Calculated properties

* Hg, (101) film, about 12 Å thick, with Zn for the outermost Hg: GGA-PBEsol electron work function 4.38 eV
* Au, film, in (111) orientation,, around 7 angstroms thick, outermost gold swapped out for nickel: RPBE net magnetization 0.48 Bohr magnetons per atom